Relaxed structures from a DFT study of Sb on Se's site at the I2 stacking fault on (0001) in CdSe (P63mc)

They can include metastable forms, forms that only their symmetry keeps from distorting, and reference structures, such as a clean host or a free molecule. Many lattices were held, and may come from another functional. Learned potentials proposed many of the starting structures, and made any amorphous part.

A periodic cell with the fault and a point defect at one site (96 Cd, 1 Sb and 95 Se atoms, charge -1), relaxed in r2SCAN:
192
Lattice="13.0401 -7.5287 0 0 15.0574 0 -2.1733 -1.2548 28.355" pbc="T T T"
Cd 6.555 -3.784 0.007
Cd 4.377 -0.014 0.027
Cd 8.731 -0.016 0.01
Cd 10.832 3.744 0.008
Cd 2.174 3.8 0.027
Cd 8.656 7.513 0.008
Cd 13.009 7.514 0.027
Cd -0.002 7.572 0.007
Cd 4.349 7.572 0.01
Se 6.529 -3.766 2.679
Se 10.878 -3.766 2.662
Se -0.036 -0.018 2.725
Se 4.385 -0.017 2.725
Se 8.704 0.001 2.681
Se 2.175 3.811 2.725
Se 6.513 3.763 2.661
Se 10.862 3.763 2.68
Se 0 7.542 2.679
Se 4.35 7.542 2.681
Se 8.687 7.53 2.68
Se 2.175 11.307 2.662
Cd 8.708 -2.513 3.534
Cd 2.174 1.259 3.468
Cd 8.682 5.016 3.533
Cd 2.175 8.803 3.534
Cd 10.856 -6.265 3.567
Cd 4.351 -2.519 3.565
Cd 6.534 1.263 3.566
Cd 10.87 1.26 3.556
Cd -0.008 5.033 3.566
Cd 4.359 5.031 3.566
Cd 6.522 8.789 3.555
Cd -0.001 12.539 3.567
Se 10.859 -6.265 6.237
Se 4.35 -2.519 6.235
Se 8.696 -2.508 6.21
Se 2.175 1.257 6.174
Se 6.531 1.264 6.236
Se 10.87 1.258 6.226
Se -0.008 5.029 6.236
Se 4.359 5.026 6.236
Se 8.694 5.021 6.209
Se 2.175 8.787 6.21
Se 6.523 8.787 6.225
Se 0.003 12.539 6.237
Cd 6.53 -3.761 7.097
Cd 10.862 -3.756 7.105
Cd 0.012 0.009 7.062
Cd 4.338 0.008 7.061
Cd 8.699 -0.004 7.091
Cd 2.175 3.755 7.062
Cd 6.531 3.772 7.107
Cd 10.861 3.768 7.095
Cd 0.006 7.539 7.098
Cd 4.345 7.537 7.091
Cd 8.692 7.524 7.095
Cd 2.177 11.287 7.105
Se 0.004 0.002 9.737
Se 4.346 0 9.737
Se 2.174 3.762 9.738
Se 6.526 -3.765 9.764
Se 10.868 -3.763 9.769
Se 8.697 -0.004 9.758
Se 6.523 3.765 9.771
Se 10.864 3.766 9.762
Se 0.003 7.533 9.764
Se 4.346 7.532 9.758
Se 8.694 7.524 9.762
Se 2.176 11.293 9.77
Cd 10.874 -6.279 10.62
Cd 4.352 -2.502 10.623
Cd 8.696 -2.509 10.639
Cd 6.517 1.247 10.619
Cd 2.175 1.254 10.617
Cd 10.866 1.256 10.629
Cd 0.01 5.018 10.623
Cd 4.34 5.019 10.619
Cd 8.694 5.019 10.645
Cd 2.177 8.784 10.64
Cd 6.522 8.781 10.629
Cd -0.001 12.556 10.62
Se 10.869 -6.279 13.284
Se 4.35 -2.511 13.287
Se 8.697 -2.511 13.298
Se 6.517 1.246 13.283
Se 2.171 1.251 13.28
Se 10.863 1.255 13.291
Se 0.003 5.019 13.288
Se 4.34 5.017 13.283
Se 8.69 5.015 13.304
Se 2.176 8.784 13.299
Se 6.52 8.776 13.291
Se -0.001 12.549 13.284
Cd 8.695 -5.026 14.162
Cd 2.175 -1.258 14.164
Cd 6.522 -1.26 14.176
Cd 10.872 -1.254 14.173
Cd 0.001 2.508 14.164
Cd 4.345 2.506 14.157
Cd 8.685 2.501 14.173
Cd 2.173 6.273 14.176
Cd 6.51 6.267 14.173
Cd 10.868 6.272 14.173
Cd -0.002 10.039 14.162
Cd 4.353 10.039 14.173
Se 8.689 -5.022 16.819
Se 2.175 -1.26 16.822
Se 6.526 -1.262 16.833
Se 10.868 -1.25 16.83
Se -0.001 2.51 16.822
Se 4.347 2.507 16.815
Se 8.683 2.501 16.831
Se 2.172 6.279 16.833
Se 6.509 6.265 16.831
Se 10.863 6.27 16.829
Se -0.003 10.032 16.819
Se 4.353 10.033 16.831
Cd 6.523 -3.769 17.731
Cd 10.86 -3.765 17.703
Cd 0.001 -0.002 17.712
Cd 4.351 0 17.705
Cd 8.694 -0.004 17.735
Cd 2.177 3.764 17.705
Cd 6.513 3.758 17.729
Cd 10.862 3.754 17.705
Cd -0.001 7.53 17.731
Cd 4.345 7.528 17.735
Cd 8.684 7.527 17.705
Cd 2.172 11.284 17.704
Se 6.525 -3.768 20.387
Se 10.85 -3.757 20.357
Se -0.001 -0.001 20.362
Se 4.361 0.009 20.358
Se 8.693 -0.002 20.39
Se 10.866 3.744 20.359
Se 2.189 3.771 20.358
Se 6.513 3.76 20.385
Se -0.001 7.534 20.386
Se 4.345 7.528 20.39
Se 8.676 7.537 20.359
Se 2.171 11.274 20.358
Cd 2.19 -1.266 21.221
Cd -0.001 2.528 21.22
Cd 10.848 6.263 21.22
Cd 8.699 -5.024 21.291
Cd 6.516 -1.258 21.277
Cd 10.87 -1.258 21.277
Cd 4.339 2.505 21.292
Cd 8.691 2.512 21.277
Cd 2.169 6.271 21.276
Cd 6.522 6.27 21.277
Cd -0.001 10.044 21.291
Cd 4.346 10.042 21.277
Se 8.709 -5.028 23.944
Se 2.193 -1.266 23.856
Se 6.517 -1.26 23.931
Se 10.872 -1.252 23.931
Se -0.001 2.535 23.855
Se 4.329 2.501 23.946
Se 8.688 2.515 23.931
Se 2.166 6.276 23.93
Se 6.52 6.269 23.931
Se 10.844 6.262 23.855
Se 4.35 10.044 23.931
Se -0.001 10.058 23.944
Cd 6.532 -3.771 24.822
Cd 10.895 -3.77 24.832
Cd -0.002 0.001 24.771
Cd 4.324 -0.021 24.832
Cd 8.692 0.001 24.799
Cd 2.142 3.758 24.832
Cd 6.506 3.758 24.822
Cd 10.858 3.794 24.831
Cd -0.001 7.545 24.822
Cd 4.345 7.53 24.799
Cd 8.713 7.508 24.831
Cd 2.181 11.323 24.832
Se 6.545 -3.776 27.485
Se 10.856 -3.698 27.486
Sb -0.001 0.002 27.477
Se 4.409 -0.021 27.487
Se 8.694 0.002 27.461
Se 10.816 3.725 27.486
Se 2.184 3.832 27.486
Se 6.496 3.753 27.485
Se 4.346 7.531 27.461
Se 8.631 7.508 27.486
Se 0 7.559 27.485
Se 2.223 11.255 27.487
Cd 8.733 -5.04 28.333
Cd 4.307 2.489 28.332
Cd 0 10.087 28.333
